Calculated properties

r²SCAN+D3(BJ) predicts that AlB7As8 in Fmm2 has an electron band mass of 0.30 m_e. rev-vdW-DF2 predicts that orthorhombic Pb4S2SeTe in No. 25 (remark: doubtful: the gap is so narrow that the bands may be inverted) has an electron band mass of 0.19 m_e. DFT-PBE gives monoclinic Sn4Hf3GeN8 in No. 6 (under biaxial strain of +1% in the (100) plane, other dimensions fixed) an electron band mass of 0.50 m_e. DFT-PBEsol gives monoclinic La2ScAlO6 in No. 12 an electron band mass of 0.87 m_e. DFT-PBEsol gives marcasite-type osmium diantimonide an electron band mass of 0.67 m_e. DFT (LDA) predicts that PtGeO2 in P4mm (remark: doubtful) has an electron band mass of 0.28 m_e. DFT-PBE predicts that monoclinic Li4GeSiTe6 in No. 8 has an electron band mass of 0.51 m_e. DFT-PBEsol gives triclinic Sr2CrN3 in No. 2 (at a pressure of 3 GPa) an electron band mass of 1.16 m_e. DFT-PBE gives monoclinic Sn2GeSiO8 in No. 5 ((001)-plane biaxial strain: -0.5%) an electron band mass of 0.48 m_e. DFT-PBEsol gives β-silicon nitride (under biaxial strain of +1% in the (0001) plane, other dimensions fixed) (remark: doubtful) an electron band mass of 0.50 m_e. Experimentally, Si3N4 (amorphous) has an electron mass of 0.5 m_e (film, approximate value). PW91 predicts that cubic CsRbCd2F6 in No. 225 (+2% strain along [111], no Poisson relaxation) has an electron band mass of 0.41 m_e. DFT-PBE gives monoclinic Y6TaNbO14 in No. 12 (remark: doubtful) an electron band mass of 2.53 m_e. DFT-PBEsol predicts that orthorhombic PZT 50/50 in No. 25 ((001)-plane biaxial strain: -1%) (remark: doubtful) has an electron band mass of 1.04 m_e. DFT-PBEsol predicts that cubic barium chloride in No. 225 (uniaxial [001] strain of +1.5%) (remark: doubtful) has an electron band mass of 0.41 m_e. DFT-PBE predicts that tetragonal In2Ga2Al3P7 in No. 119 (remark: doubtful) has an electron band mass of 0.20 m_e. DFT (LDA) predicts that monoclinic Ga3PAsSb in No. 8 (remark: doubtful: the gap is so narrow that the bands may be inverted) has an electron band mass of 0.03 m_e. DFT-PBEsol predicts that tetragonal KAgTe in No. 129 has an electron band mass of 0.13 m_e. PBE+D3(BJ) predicts that monoclinic In2Ga2S3Se in No. 6 has an electron band mass of 0.48 m_e. LAK predicts that Sr2HfTiO6 in Pmm2 has an electron band mass of 1.84 m_e. PW91 predicts that trigonal lanthanum yttrium oxide in No. 156 (under biaxial strain of +2.4% in the (0001) plane, other dimensions fixed) has an electron band mass of 1.02 m_e. DFT-PBE predicts that Li2ZnTiO4 in P-6m2 (remark: doubtful) has an electron band mass of 0.95 m_e. DFT (r2SCAN) gives rhombohedral MgCdSn2O6 in No. 146 (uniaxial [0001] strain of +3%) an electron band mass of 0.26 m_e. DFT-PBE gives orthorhombic W2MoO9 in No. 65 (remark: doubtful: the gap is so narrow that the bands may be inverted) an electron band mass of 0.23 m_e. GFN1-xTB (tight binding) gives rhombohedral GeSi2N4 in No. 160 an electron band mass of 0.60 m_e. DFT (r2SCAN) gives monoclinic hafnium germanate in No. 12 an electron band mass of 0.48 m_e. DFT-PBEsol predicts that rhombohedral Ca3Mn2O8 in No. 166 (remark: doubtful) has an electron band mass of 1.51 m_e. DFT-PBEsol gives HfZr4O10 in R-3m (at 15 GPa) an electron band mass of 0.75 m_e. DFT-PBEsol predicts that hexagonal NaLi2CuS2 in No. 187 has an electron band mass of 0.13 m_e. PBE+D3(BJ) gives monoclinic ZrPtS4 in No. 10 (uniaxial [010] strain of -3%) (remark: doubtful) an electron band mass of 0.42 m_e. PBE+D3(BJ) predicts that W3MoS2Se6 in P3m1 (-1.2% uniaxial strain along [11-20]) (remark: doubtful) has an electron band mass of 0.51 m_e. LAK predicts that tetragonal HfGeSi2O8 in No. 119 has an electron band mass of 0.42 m_e. DFT (r2SCAN) gives cubic Ba2ZrTiO6 in No. 225 an electron band mass of 0.66 m_e.